DFT-PBEsol predicts that a (100)-oriented surface of VO2 (vanadium(IV) oxide) (P-1, triclinic) (t_film = 9.2 Å) has a N(E) within ~0.2 eV of EF of 0.416 states/eV per atom, a spin polarization near the Fermi level of 97.18 % and a maximum local spin moment of 0.903 Bohr magnetons.

r2SCANh predicts that the barium lead zirconium oxide Ba2PbZr3O9 (C2, monoclinic) (remark: doubtful: it includes the strain energy of another functional's geometry) has a PbZrO3–BaZrO3 mixing energy (Amm2 endmembers as reference) of 4.002 meV per atom.

DFT-HSE06 gives cadmium on the zinc site (Cd_Zn) (site 2 of 3) in intermetallic Ba2Au3Zn4Sn (C222, orthorhombic) (1/12 substitution) a ΔE_sub of 0.07 eV.

DFT (LDA) predicts that magnesium on the silver site (Mg_Ag) (site 2 of 4) in intermetallic Ag4Cu5 (P3m1, trigonal) (25% Mg-doped) has a N(E) within ~0.4 eV of EF of 0.287 states/eV per atom.

DFT-HSE06 predicts that intermetallic Nb2ZnAl3 (P6_3/mmc, hexagonal) has a calculated band-gap energy of 0.00 eV.

MACE-MPA-0 (machine-learned potential) predicts that the strontium calcium palladium phosphide SrCa3Pd4P4 (Pmm2, orthorhombic) has a V/N of 20.5 Å^3/atom.

DFT (LDA) gives the (110) surface of Co4Ga3Al (P4/mmm) (6.0 Å film) (remark: doubtful: it includes the strain energy of another functional's geometry) an E_surf of 2.21 J/m².

r2SCAN+SOC predicts that niobium on the titanium site (Nb_Ti) in titanium tungsten silicide TiWSi (Pnma, orthorhombic) (1/8 substitution) has a ΔE_sub of 0.39 eV.